Calculated properties

CsAuTe2Se(110) in C2/c, film 11.6 angstroms in thickness
functional: DFT (PBEsol)
valence band maximum below the vacuum level: 3.95 eV

Hf5Si3 in P6_3/mcm
functional: DFT (r2SCAN)
near-Fermi-level density of states (DOS, window half-width ≈ 0.4 eV): 0.443 states/eV per atom

SnSi2As4 in P-42m, In on the Sn site, 1 in every 4 substituted
functional: PET-OMat-S+D3(BJ) (machine-learned potential)
substitutional energy: 0.01 eV

FeCo4Ni7 in P-1
functional: MEAM (force field)
G_Hill: 85.60 GPa
isotropic Young's modulus in the Voigt–Reuss–Hill (VRH) scheme: 224.0 GPa
ν (Hill average): 0.308
longitudinal acoustic velocity (polycrystalline average): 5.942 km/s
transverse elastic wave velocity in the polycrystal: 3.127 km/s
Debye temperature from elastic constants: 466.6 K